Na2LiAu3C6 (R32) by HISS -> direction-averaged hole mass mh (harmonic mean) 0.843 mₑ, G_Hill 19.65 GPa, modulus of elasticity (Hill average) 50.83 GPa, stiffness matrix element C11 24.51 GPa, stiffness matrix element C12 17.02 GPa, stiffness matrix element C13 0.79 GPa
HfZrCo2Cd (C2, no. 5) by HSE06 -> mean atomic volume 17 Å³/atom